DFT results

According to HSE06 hybrid DFT, tetragonal magnesium zinc sulfide (MgZnS₂) in I4₁/amd has a calculated bandgap energy of 2.03 eV.

According to evGW0@r2SCAN, monoclinic AuBO₂ in Cc (keeping the AgBO₂ lattice) has a calculated bandgap energy of 2.22 eV.

At the HSE06 hybrid DFT level, hexagonal TaZrCN in P6₃mc (keeping the TaNbCN lattice) shows a calculated bandgap energy of 0.00 eV.

At the HISS level, monoclinic indium gallium aluminum selenide (In₂GaAlSe₄) in C2 (+3% equibiaxial strain in (001)) shows a calculated bandgap energy of 2.16 eV.

According to HSE06 hybrid DFT, tetragonal YC2 in I4/mmm (-1% uniaxial strain along [110]) has a calculated bandgap energy of 0.00 eV. When unstrained YC2 (CaC2 type (C11a), body-centred tetragonal, I4/mmm) is measured, the band gap is 0 eV (a metal, no gap).

According to HSE06 hybrid DFT, hexagonal lithium copper arsenide (Li₂CuAs) in P6₃/mmc has a calculated bandgap energy of 0.00 eV.

At the HSE06 hybrid DFT level, trigonal rubidium lithium tin chloride (RbLiSnCl₆) in P312 (-0.8% equibiaxial strain in (0001)) shows a calculated bandgap energy of 4.48 eV.

According to r2SCAN meta-GGA, rhombohedral Ga in R3̄m has a calculated bandgap energy of 0.00 eV. Experimentally, Ga (phase not stated) has a band gap of 0 eV (a metal, no gap).

According to HSE06 hybrid DFT, trigonal Mg₂Zn₂SSe₃ in P3m1 (under uniaxial strain of -2% in the [112̄0] direction) has a calculated bandgap energy of 2.63 eV.

According to HSE06 hybrid DFT, orthorhombic InGaB₂As₄ in Amm2 has a calculated bandgap energy of 0.68 eV.

At the HSE06 hybrid DFT level, hexagonal Zr₃Nb₃SiAs₂ in P6̄2m shows a calculated bandgap energy of 0.00 eV.

At the HSE06 hybrid DFT level, monoclinic cobalt arsenide (CoAs₂) in P2₁/c (ε = +1% along [010], all other strain components zero) shows a calculated bandgap energy of 0.27 eV. In the lab, unstrained CoAs2 (P21/c) shows a band gap of 0.35 eV (thermal gap, approximate).

At the HSE06+D3(BJ) level, tetragonal hafnium telluride (Hf₃Te₂) in I4/mmm (under uniaxial strain of +4.5% in the [100] direction) shows a calculated bandgap energy of 0.00 eV.

According to HSE06 hybrid DFT, ilmenite NiTiO₃ (under uniaxial strain of -0.5% in the [0001] direction) (remark: not the ground state) has a calculated bandgap energy of 4.07 eV.

At the DFT-LDA level, orthorhombic gallium aluminum phosphide (GaAl₂P₃) in Imm2 shows a calculated bandgap energy of 1.46 eV.

According to HISS, chalcopyrite CdSnAs₂ in I4̄2d (-1.5% (100) biaxial strain, out-of-plane dimension fixed) has a calculated bandgap energy of 0.78 eV. As measured, unstrained CdSnAs2 (chalcopyrite, I-42d) has a band gap of 0.26 eV.